Computed values

* amorphous In-Ga-O with In:Ga = 3:1, In atom (bonded to 6 O; 3.09 Å from the defect) at interstitial H (charge -1; as a hydroxyl; nearest metals In at 2.4 Å, In at 2.5 Å, In at 2.6 Å, Ga at 2.9 Å and In at 2.9 Å): LAK on r2SCAN geometries (remark: such values missed their lab check, which had only other elements; a learned potential made the glass; it may ionize in a larger cell; metals trap two of the electrons, and in HSE06 such forms are almost never as stable as charge +1) ¹¹⁵In NMR quadrupolar coupling parameter C_Q -433 MHz
* amorphous InGaZnO4 quenched at 270 K/ps, In atom (bonded to 5 O; 2.87 Å from the defect) at an O vacancy (charge +2; the missing O was bonded to 1 In, 1 Ga and 1 Zn; nearest metals Ga at 1.7 Å, Zn at 2.4 Å, In at 2.9 Å, Zn at 3.1 Å and In at 3.6 Å): HSE06 on r2SCAN geometries (remark: such values missed their lab check, which had only other elements; a learned potential made the glass; the structure isn't a minimum in HSE06) ¹¹⁵In NMR quadrupolar coupling parameter C_Q 323 MHz
* amorphous In-Ga-Zn oxide (In:Ga:Zn = 5:1:6), In atom (bonded to 5 O; to 6 O without the defect; 2.38 Å from the defect) at an O vacancy (charge +2; the missing O was bonded to 2 In and 1 Zn; nearest metals Zn at 2.1 Å, In at 2.4 Å, In at 2.4 Å, Zn at 3.0 Å and In at 3.3 Å): DFT (r2SCAN) (remark: such values missed their lab check, which had only other elements; a learned potential made the glass; includes a lasting rearrangement of the glass) ¹¹⁵In NMR quadrupolar coupling parameter C_Q -287 MHz, quadrupolar asymmetry parameter ηQ 0.61
* amorphous In-Zn-O with In:Zn = 1:3, In atom (bonded to 5 O at 2.11 to 2.27 Å), defect-free, quenched sample 4: DFT (r2SCAN) (remark: such values missed their lab check, which had only other elements; a learned potential made the glass) ¹¹⁵In NMR quadrupolar coupling parameter C_Q 247 MHz, quadrupolar asymmetry parameter ηQ 0.54
* a-In–Ga–Zn–O with cation ratio In:Ga:Zn = 2:1:1, In atom (bonded to 5 O; 3.89 Å from the defect) at interstitial H (charge -1; as H on metal; nearest metals Ga at 1.8 Å, In at 2.1 Å, Zn at 2.6 Å, Zn at 2.7 Å and In at 3.0 Å): LAK on r2SCAN geometries (remark: such values missed their lab check, which had only other elements; a learned potential made the glass; usually not the lowest form at this charge) ¹¹⁵In NMR quadrupolar coupling parameter C_Q 298 MHz
* a-In–Ga–Zn–O with cation ratio In:Ga:Zn = 5:1:3, In atom (bonded to 6 O; 3.17 Å from the defect) at an O vacancy holding two H (charge 0; as two H on metals; the missing O was bonded to 2 In and 1 Zn; nearest metals In at 2.1 Å, In at 2.1 Å, Zn at 2.2 Å, In at 3.2 Å and Zn at 3.2 Å): LAK on r2SCAN geometries (remark: such values missed their lab check, which had only other elements; a learned potential made the glass) ¹¹⁵In NMR quadrupolar coupling parameter C_Q 77 MHz
* amorphous In-Ga-O with In:Ga = 1:1, In atom (bonded to 6 O; 2.71 Å from the defect) at interstitial H (charge -1; as a hydroxyl; nearest metals In at 2.6 Å, In at 2.7 Å, Ga at 2.8 Å, In at 2.8 Å and In at 3.0 Å): DFT (r2SCAN) (remark: such values missed their lab check, which had only other elements; a learned potential made the glass; the structure isn't a minimum in HSE06; metals trap two of the electrons, and in HSE06 such forms are almost never as stable as charge +1; includes a lasting rearrangement of the glass; the sign means little, as η is near 1) ¹¹⁵In NMR quadrupolar coupling parameter C_Q 225 MHz, quadrupolar asymmetry parameter ηQ 0.93
* amorphous In2O3 (a-In2O3), In atom (bonded to 5 O at 2.01 to 2.26 Å), defect-free, quenched sample 3: HSE06 on r2SCAN geometries (remark: such values missed their lab check, which had only other elements; a learned potential made the glass) ¹¹⁵In NMR quadrupolar coupling parameter C_Q -254 MHz
* a-In–Ga–Zn–O with cation ratio In:Ga:Zn = 3:1:2, In atom (bonded to 6 O; 3.31 Å from the defect) at interstitial H (charge -1; as H on metal; nearest metals Zn at 1.6 Å, In at 2.1 Å, Zn at 2.6 Å, Zn at 2.7 Å and Zn at 3.1 Å): HSE06 on r2SCAN geometries (remark: such values missed their lab check, which had only other elements; a learned potential made the glass; usually not the lowest form at this charge) ¹¹⁵In NMR quadrupolar coupling parameter C_Q -236 MHz
* amorphous In-Zn oxide (In:Zn = 5:1), In atom (bonded to 6 O at 2.15 to 2.27 Å), defect-free, quenched sample 2: HSE06 on r2SCAN geometries (remark: such values missed their lab check, which had only other elements; a learned potential made the glass) ¹¹⁵In NMR quadrupolar coupling parameter C_Q 148 MHz
* amorphous In-Ga-Zn oxide (In:Ga:Zn = 1:2:1), In atom (bonded to 4 O at 1.98 to 2.14 Å), defect-free, quenched sample 2: LAK on r2SCAN geometries (remark: such values missed their lab check, which had only other elements; a learned potential made the glass) ¹¹⁵In NMR quadrupolar coupling parameter C_Q -342 MHz
* a-In–Ga–Zn–O with cation ratio In:Ga:Zn = 1:1:2, In atom (neighbours O at 2.13, 2.17, 2.18, 2.19, 2.25 and 2.26 Å; nearest metal In at 2.99 Å; 2.72 Å from the defect) at interstitial H (charge +1; as a hydroxyl; nearest metals Zn at 2.5 Å, Zn at 2.6 Å, In at 2.7 Å, In at 2.8 Å and Ga at 2.9 Å): LAK on r2SCAN geometries (remark: such values missed their lab check, which had only other elements; a learned potential made the glass; includes a lasting rearrangement of the glass) ¹¹⁵In NMR quadrupolar coupling parameter C_Q 137 MHz, quadrupolar asymmetry parameter ηQ 0.72
* a-In–Ga–Zn–O with cation ratio In:Ga:Zn = 4:2:3, In atom (bonded to 5 O; 3.88 Å from the defect) at an O vacancy holding one H (charge -1; as H on metal; the missing O was bonded to 1 In, 1 Ga and 1 Zn; nearest metals Ga at 1.4 Å, In at 1.8 Å, Zn at 2.2 Å, In at 3.2 Å and Zn at 3.3 Å): LAK on r2SCAN geometries (remark: such values missed their lab check, which had only other elements; a learned potential made the glass; it may ionize in a larger cell; metals trap two of the electrons, and in HSE06 such forms are almost never as stable as charge +1; the sign means little, as η is near 1) ¹¹⁵In NMR quadrupolar coupling parameter C_Q 211 MHz
* amorphous In-Zn oxide (In:Zn = 1:5), In atom (bonded to 5 O; 3.80 Å from the defect) at an O vacancy holding one H (charge +1; as H on metal; the missing O was bonded to 3 In; nearest metals In at 2.1 Å, In at 2.2 Å, In at 2.9 Å, In at 3.5 Å and Zn at 3.6 Å): LAK on r2SCAN geometries (remark: such values missed their lab check, which had only other elements; a learned potential made the glass) ¹¹⁵In NMR quadrupolar coupling parameter C_Q -204 MHz
* amorphous In-Ga-Zn oxide (In:Ga:Zn = 2:1:3), In atom (bonded to 5 O; 3.95 Å from the defect) at an O vacancy (charge +2; the missing O was bonded to 1 In, 1 Ga and 2 Zn; nearest metals Zn at 1.8 Å, In at 2.1 Å, Zn at 2.5 Å, Ga at 2.7 Å and Zn at 3.1 Å): DFT (r2SCAN) (remark: such values missed their lab check, which had only other elements; a learned potential made the glass; includes a lasting rearrangement of the glass) ¹¹⁵In NMR quadrupolar coupling parameter C_Q -107 MHz, quadrupolar asymmetry parameter ηQ 0.72
* a-In–Ga–Zn–O with cation ratio In:Ga:Zn = 10:1:1, In atom (bonded to 6 O; 3.73 Å from the defect) at an O vacancy holding two H (charge +2; as one H on metal and a hydroxyl; the missing O was bonded to 4 In; nearest metals In at 2.1 Å, In at 2.2 Å, In at 2.3 Å, In at 2.3 Å and In at 3.4 Å): HSE06 on r2SCAN geometries (remark: such values missed their lab check, which had only other elements; a learned potential made the glass; the sign means little, as η is near 1) ¹¹⁵In NMR quadrupolar coupling parameter C_Q -213 MHz
* a-In–Ga–Zn–O with cation ratio In:Ga:Zn = 3:1:1, In atom (bonded to 6 O; 3.96 Å from the defect) at interstitial H (charge -1; as H on metal; nearest metals Zn at 1.7 Å, In at 1.9 Å, Zn at 2.5 Å, Ga at 3.0 Å and In at 3.1 Å): HSE06 on r2SCAN geometries (remark: such values missed their lab check, which had only other elements; a learned potential made the glass; usually not the lowest form at this charge) ¹¹⁵In NMR quadrupolar coupling parameter C_Q -189 MHz
* a-In–Ga–Zn–O with cation ratio In:Ga:Zn = 3:2:1, In atom (bonded to 6 O at 2.12 to 2.28 Å), defect-free, quenched sample 2: r2SCAN with semicore states (remark: such values missed their lab check, which had only other elements; a learned potential made the glass; the sign means little, as η is near 1) ¹¹⁵In NMR quadrupolar coupling parameter C_Q 153 MHz
* a-In–Ga–Zn–O with cation ratio In:Ga:Zn = 1:4:1, In atom (bonded to 6 O at 2.14 to 2.27 Å), defect-free, quenched sample 1: LAK on r2SCAN geometries (remark: such values missed their lab check, which had only other elements; a learned potential made the glass) ¹¹⁵In NMR quadrupolar coupling parameter C_Q 92 MHz
* a-In–Ga–Zn–O with cation ratio In:Ga:Zn = 4:1:1, In atom (bonded to 6 O; 3.72 Å from the defect) at interstitial H (charge -1; as H on metal; nearest metals Zn at 1.7 Å, In at 2.3 Å, In at 2.4 Å, In at 2.5 Å and In at 3.0 Å): DFT (r2SCAN) (remark: such values missed their lab check, which had only other elements; a learned potential made the glass; usually not the lowest form at this charge; includes a lasting rearrangement of the glass; the sign means little, as η is near 1) ¹¹⁵In NMR quadrupolar coupling parameter C_Q -105 MHz, quadrupolar asymmetry parameter ηQ 0.99
* amorphous In-Zn-O with In:Zn = 2:1, In atom (bonded to 5 O; 3.90 Å from the defect) at interstitial H (charge +1; as a hydroxyl; nearest metals Zn at 2.3 Å, In at 2.6 Å, In at 2.7 Å, In at 2.8 Å and In at 2.8 Å): HSE06 on r2SCAN geometries (remark: such values missed their lab check, which had only other elements; a learned potential made the glass) ¹¹⁵In NMR quadrupolar coupling parameter C_Q -278 MHz